{"formula": "trigonal InGaP2", "sg": "P3m1", "case": "ε_biax = -1.2% in the (0001) plane", "xc": "PBEsol", "theoretical VBM–CBM gap [eV]": 0.68, "measured": "unstrained Ga0.5In0.5P (alloy, F-43m): band gap = 1.98 eV"}
{"formula": "monoclinic potassium niobium oxide", "sg": "C2/m", "xc": "LDA", "theoretical VBM–CBM gap [eV]": 3.31}
{"formula": "orthorhombic Pd3Nb2Te8", "sg": "Pbam", "xc": "PBE0@PBE", "remark": "doubtful: the step to a band edge, which was taken from another method's bands, may not hold here", "theoretical VBM–CBM gap [eV]": 1.24}
{"formula": "rhombohedral carbon", "sg": "R-3m", "case": "under biaxial strain of -3% in the (0001) plane, other dimensions fixed", "xc": "mBJ", "theoretical VBM–CBM gap [eV]": 0.00, "measured": "unstrained C (diamond): band gap = 5.5 eV (indirect, CVD diamond, EELS)"}
{"formula": "trigonal Co5Pt2Cu", "sg": "P3m1", "case": "under biaxial strain of +1.5% in the (0001) plane, other dimensions fixed", "xc": "LDA", "theoretical VBM–CBM gap [eV]": 0.00}
{"formula": "orthorhombic tantalum(V) oxide", "sg": "Cmmm", "xc": "r²SCAN0", "theoretical VBM–CBM gap [eV]": 4.66, "measured": "Ta2O5 (phase not stated): band gap = 4.0 eV"}
{"formula": "LaScSi2O7", "sg": "C2", "xc": "PW91", "theoretical VBM–CBM gap [eV]": 4.75}
{"formula": "orthorhombic AlBSb2", "sg": "Pmma", "xc": "PBE", "theoretical VBM–CBM gap [eV]": 0.00}
{"formula": "cubic HfO2", "sg": "Fm-3m", "xc": "revPBE", "theoretical VBM–CBM gap [eV]": 4.02, "measured": "HfO2 (phase not stated): band gap = 5.9 eV"}
{"formula": "sphalerite (zinc(II) sulfide)", "xc": "GW (G0W0@PBE)", "theoretical VBM–CBM gap [eV]": 3.10, "measured": "band gap = 3.8 eV (cubic, single crystal)"}
{"formula": "monoclinic Ag5PdSn2", "sg": "Pm", "xc": "PBE", "theoretical VBM–CBM gap [eV]": 0.00}
{"formula": "monoclinic AlGaAs2", "sg": "Cm", "xc": "PBE", "theoretical VBM–CBM gap [eV]": 0.73}